{"formula": "interstitial carbon near the interfaces of SiO2 on the polar basal faces of 4H-SiC", "case": "0.5 Å into the 4H-SiC from interface 1, the Si face, (0001), of 4H-SiC against SiO2, bonded to 2 C + 1 Si at charge +2, bonded to 1 C + 3 Si at charge -2", "xc": "DFT-HSE06", "remark": "one site in one model; a lower state of another sort isn't counted; this method missed its lab check; includes rebonding", "vertical level above valence band of 4H-SiC (charge 0 to -1) [eV]": 3.26, "relaxation energy after the vertical transition (charge 0 to -1) [eV]": 0.89, "vertical level above valence band of 4H-SiC (charge -1 to 0) [eV]": 1.45, "relaxation energy after the vertical transition (charge -1 to 0) [eV]": 0.93, "mass-weighted displacement ΔQ between the charge states (0/-1) [amu^½ Å]": 2.8}